DFT results

An O vacancy holding one H (charge 0; as H on metal; the missing O was bonded to 2 Ga and 1 Zn; nearest metals Zn at 1.6 Å, Ga at 1.9 Å, Ga at 2.1 Å, Zn at 3.1 Å and Zn at 3.5 Å) in amorphous Ga-Zn mixed oxide with a molar Ga-to-Zn ratio of 1:2 was studied in HSE06 on r2SCAN geometries (remark: not checked against measurements; a learned potential made the glass; this form is never the stable one in HSE06), where its standard deviation of the whole ESR pattern from In, Ga and H hyperfine splittings equals 84.7 mT, its standard deviation of the whole ESR pattern from In, Ga and H hyperfine splittings (without the nucleus that adds most) equals 5.2 mT and its participation ratio of the spin (as a share of a cell of about 160 atoms) equals 0.037.

An O vacancy holding one H (charge 0; as H on metal; the missing O was bonded to 3 In and 1 Zn; nearest metals In at 1.9 Å, In at 2.4 Å, Zn at 2.5 Å, In at 2.6 Å and Zn at 3.6 Å) in amorphous multicomponent oxide with In, Ga and Zn cations in a mole ratio of 4:2:3 was studied in HSE06 on r2SCAN geometries (remark: not checked against measurements; a learned potential made the glass; it may ionize in a larger cell; this form is never the stable one in HSE06), where its standard deviation of the whole ESR pattern from In, Ga and H hyperfine splittings equals 706.0 mT, its standard deviation of the whole ESR pattern from In, Ga and H hyperfine splittings (without the nucleus that adds most) equals 23.3 mT and its participation ratio of the spin (as a share of a cell of about 170 atoms) equals 0.022.

Within HSE06 on r2SCAN geometries, an O vacancy (charge +1; the missing O was bonded to 3 Ga; nearest metals Ga at 1.9 Å, Ga at 2.1 Å, Ga at 2.9 Å, Ga at 3.0 Å and Zn at 3.5 Å) in amorphous Ga-Zn mixed oxide with a molar Ga-to-Zn ratio of 5:1 (remark: not checked against measurements; a learned potential made the glass; this form is never the stable one in HSE06) is found to have a standard deviation of the whole ESR pattern from In, Ga and H hyperfine splittings of 109.2 mT, a standard deviation of the whole ESR pattern from In, Ga and H hyperfine splittings (without the nucleus that adds most) of 10.2 mT and a participation ratio of the spin (as a share of a cell of about 170 atoms) of 0.026.

Within r²SCAN, an O vacancy holding one H (charge 0; with one electron trapped on metals) in amorphous multicomponent oxide with In, Ga and Zn cations in a mole ratio of 10:1:1 (remark: not checked against measurements; a learned potential made the glass; such forms are almost never the stable ones; most sites may ionize in a larger cell; some sites have a separate and much higher structure than the next lower charge's) is found to have a standard deviation of the whole ESR pattern from In, Ga and H hyperfine splittings (mean over 6 sites) of 482.9 mT, a standard deviation of the whole ESR pattern from In, Ga and H hyperfine splittings (lowest of 6 sites) of 258.0 mT, a standard deviation of the whole ESR pattern from In, Ga and H hyperfine splittings (highest of 6 sites) of 688.2 mT and a scatter (1σ) of the standard deviation of the whole ESR pattern from In, Ga and H hyperfine splittings (over 6 sites) of 166.8 mT.

Within HSE06 on r2SCAN geometries, an O vacancy holding one H (charge 0; as H on metal; the missing O was bonded to 2 In and 2 Zn; nearest metals Zn at 1.9 Å, In at 2.3 Å, In at 2.3 Å, Zn at 2.5 Å and Zn at 3.1 Å) in amorphous multicomponent oxide with In, Ga and Zn cations in a mole ratio of 3:1:1 (remark: not checked against measurements; a learned potential made the glass; it may ionize in a larger cell; this form is never the stable one in HSE06) is found to have a standard deviation of the whole ESR pattern from In, Ga and H hyperfine splittings of 513.0 mT, a standard deviation of the whole ESR pattern from In, Ga and H hyperfine splittings (without the nucleus that adds most) of 19.9 mT and a participation ratio of the spin (as a share of a cell of about 170 atoms) of 0.035.

Within HSE06 on r2SCAN geometries, an O vacancy holding one H (charge 0; as H on metal; the missing O was bonded to 2 Ga and 1 Zn; nearest metals Zn at 1.7 Å, Ga at 1.8 Å, Ga at 2.2 Å, Zn at 3.8 Å and Zn at 3.8 Å) in amorphous Ga-Zn oxide (Ga:Zn = 2:1) (remark: not checked against measurements; a learned potential made the glass; the structure isn't a minimum in HSE06; it may ionize in a larger cell; this form is never the stable one in HSE06) is found to have a standard deviation of the whole ESR pattern from In, Ga and H hyperfine splittings of 135.6 mT, a standard deviation of the whole ESR pattern from In, Ga and H hyperfine splittings (without the nucleus that adds most) of 8.1 mT and a participation ratio of the spin (as a share of a cell of about 170 atoms) of 0.026.

Within r²SCAN, an O vacancy holding one H (charge 0; as H on metal; the missing O was bonded to 1 In and 2 Ga; nearest metals Ga at 1.8 Å, Ga at 2.2 Å, In at 2.2 Å, Ga at 2.9 Å and Ga at 3.3 Å) in amorphous In-Ga mixed oxide with a molar In-to-Ga ratio of 1:5 (remark: not checked against measurements; a learned potential made the glass; it may ionize in a larger cell; this form is never the stable one in HSE06) is found to have a standard deviation of the whole ESR pattern from In, Ga and H hyperfine splittings of 117.9 mT, a standard deviation of the whole ESR pattern from In, Ga and H hyperfine splittings (without the nucleus that adds most) of 26.0 mT and a participation ratio of the spin (as a share of a cell of about 180 atoms) of 0.027.

An O vacancy holding one H (charge 0; with one electron trapped on metals) in amorphous In-Ga-Zn oxide (In:Ga:Zn = 1:3:2) was studied in r²SCAN (remark: not checked against measurements; a learned potential made the glass; such forms are almost never the stable ones; some sites may ionize in a larger cell; some sites have a separate and much higher structure than the next lower charge's), where its standard deviation of the whole ESR pattern from In, Ga and H hyperfine splittings (mean over 23 sites) equals 172.1 mT, its standard deviation of the whole ESR pattern from In, Ga and H hyperfine splittings (lowest of 23 sites) equals 26.5 mT, its standard deviation of the whole ESR pattern from In, Ga and H hyperfine splittings (highest of 23 sites) equals 661.0 mT and its scatter (1σ) of the standard deviation of the whole ESR pattern from In, Ga and H hyperfine splittings (over 23 sites) equals 159.7 mT.

Within HSE06 on r2SCAN geometries, an O vacancy (charge +1; the missing O was bonded to 1 In and 2 Ga; nearest metals Ga at 1.6 Å, In at 2.1 Å, Ga at 2.8 Å, In at 3.4 Å and Ga at 3.5 Å) in amorphous In-Ga mixed oxide with a molar In-to-Ga ratio of 1:1 (remark: not checked against measurements; a learned potential made the glass) is found to have a standard deviation of the whole ESR pattern from In, Ga and H hyperfine splittings of 112.5 mT, a standard deviation of the whole ESR pattern from In, Ga and H hyperfine splittings (without the nucleus that adds most) of 59.4 mT and a participation ratio of the spin (as a share of a cell of about 180 atoms) of 0.040.

An O vacancy holding one H (charge 0; as H on metal; the missing O was bonded to 1 In, 1 Ga and 1 Zn; nearest metals Ga at 1.8 Å, Zn at 2.2 Å, In at 2.5 Å, Zn at 3.2 Å and Ga at 3.2 Å) in amorphous In-Ga-Zn oxide (In:Ga:Zn = 1:2:1) was studied in LAK on r2SCAN geometries (remark: not checked against measurements; a learned potential made the glass; this form is never the stable one in HSE06), where its standard deviation of the whole ESR pattern from In, Ga and H hyperfine splittings equals 118.6 mT, its standard deviation of the whole ESR pattern from In, Ga and H hyperfine splittings (without the nucleus that adds most) equals 10.3 mT and its participation ratio of the spin (as a share of a cell of about 170 atoms) equals 0.031.

Within HSE06 on r2SCAN geometries, an O vacancy holding one H (charge 0; as H on metal; the missing O was bonded to 2 In and 2 Ga; nearest metals Ga at 1.9 Å, Ga at 2.1 Å, In at 2.2 Å, In at 2.6 Å and Ga at 3.4 Å) in amorphous In-Ga mixed oxide with a molar In-to-Ga ratio of 2:1 (remark: not checked against measurements; a learned potential made the glass; the structure isn't a minimum in HSE06; it may ionize in a larger cell; this form is never the stable one in HSE06) is found to have a standard deviation of the whole ESR pattern from In, Ga and H hyperfine splittings of 513.3 mT, a standard deviation of the whole ESR pattern from In, Ga and H hyperfine splittings (without the nucleus that adds most) of 31.7 mT and a participation ratio of the spin (as a share of a cell of about 180 atoms) of 0.033.